Calculated properties

beta-gallia in C2/m, Mn atom occupying a Ga lattice site (Mn(Ga)), Wyckoff position 4i, 6-fold coordinated by O, average bond length 2.00 Å | DD-RSH-CAM (remark: this charge state isn't settled) | nearest-neighbour Mn–O distance, charge state +4: 1.85 angstrom | Mn off-site displacement, q = +4: 0.06 angstrom | nearest-neighbour Mn–O distance, charge state +2: 1.87 angstrom | Mn off-site displacement, q = +2: 0.05 angstrom | nearest-neighbour Mn–O distance, charge state +1: 1.87 angstrom | Mn off-site displacement, q = +1: 0.05 angstrom
rutile tin(IV) oxide, Mn interstitial (Mn(i)) | DFT-HSE06 (remark: this charge state isn't settled) | nearest-neighbour Mn–O distance, charge state +4: 1.83 angstrom | nearest-neighbour Mn–O distance, charge state +3: 1.83 angstrom | nearest-neighbour Mn–O distance, charge state +2: 1.95 angstrom